crystal, symmetry, system, theory, Li–As nearest-neighbour bond length for charge 0 [angstrom], off-center displacement of Li (charge state 0) [angstrom], Li–As nearest-neighbour bond length for charge -1 [angstrom], off-center displacement of Li (charge state -1) [angstrom], Li–As nearest-neighbour bond length for charge -2 [angstrom], off-center displacement of Li (charge state -2) [angstrom]
ordered In₀.₂₅Al₀.₇₅As, P4̄3m, "lithium dopant on an aluminum site, alloy with ordered site occupancies", HSE, 2.51, 0.01, 2.45, 0.07, 2.47, 0.01